Simulation summary

HSE06 predicts that Ti4NbGa3 (I4/mmm) has a density of states within about 0.2 eV of the Fermi level of 0.314 states/eV per atom.

r2SCAN+rVV10 gives YNbSn(100) (#129) (10.4 Å thin film) (remark: doubtful) a density of states within about 0.2 eV of the Fermi level of 0.767 states/eV per atom.

PBEsol gives Ti5Se4(001) (#87) (5.1 Å thin film) a density of states within about 0.2 eV of the Fermi level of 0.968 states/eV per atom.

mBEEF predicts that Ti2MoGe2Si4 (#21) has a density of states within about 0.2 eV of the Fermi level of 0.292 states/eV per atom.

HSE06 gives Sc2TiNbGe2(001) (#115) (22.0 Å thin film) a density of states within about 0.2 eV of the Fermi level of 0.482 states/eV per atom.

r2SCAN gives IrRh2Zn(100) (#119) (7.6 Å thin film) a density of states within about 0.2 eV of the Fermi level of 0.922 states/eV per atom.

HSE06 gives Ru5Pt(11-20) (#187) (4.1 Å thin film) a density of states within about 0.2 eV of the Fermi level of 0.735 states/eV per atom.

LDA gives Co2Pt(100) (#62) (5.1 Å thin film) a density of states within about 0.2 eV of the Fermi level of 1.177 states/eV per atom, a spin polarisation near the Fermi level of -62.88 % and a largest spin moment on one atom of 1.927 μB.